Simulation summary

| crystal | symmetry | theory | remark | ΔE_f [eV per atom] |
|---|---|---|---|---|
| CaNb2Ru3 | P4/mmm | LDA | doubtful: it includes the strain energy of another functional's geometry | -0.2 |
| HfAu | P4/nmm | r2SCAN | - | -0.6 |